Computed values

We ran r2SCAN+D3(BJ)-ATM on a neutral vacant Zn site (Va_{Zn}) (next to 2 V and 10 Zn) in cubic VZn7 (Fm-3m, no. 225) (32-atom simulation cell, V-rich chemical potentials) (remark: doubtful: the cells may be in different spin or electronic states, so their differences needn't come from the stated change) and found that its formation enthalpy is -0.05 eV.

When a neutral vacant S site (Vac_{S}) in tetragonal CaSO4 (I4_1/a, no. 88) (relative to the pure elements, supercell of 24 atoms) is calculated with MACE-MPA-0 (machine-learned potential), the formation enthalpy is 8.87 eV.

We ran MS-PBEl on a neutral Se vacancy in Sc10As3Se3 (P-62m) (32-atom cell, from the pure elements) (remark: doubtful: it includes the strain energy of another functional's geometry) and found that its formation enthalpy is 4.06 eV.

We ran rVV10 on a neutral Te interstitial in Zr3TaSe7Te (Cm) (36-atom cell, from the pure elements) and found that its formation enthalpy is 2.72 eV.